pristine rhodium (111) substrate, surface Rh atom (bonded to H and 9 Rh; level with the adsorbate-free surface's top heavy atom; one of 2 alike) beside reacted EtSH (split into C2H5S (on Rh) and H (on Rh)), θ = 1.01 nm⁻² by r²SCAN+rVV10 (remark: other products may be lower) → d_Rh-H 1.85 Å, lower end of the Rh–Rh bond-length range 2.62 Å, length of the longest rhodium–rhodium bond 2.74 Å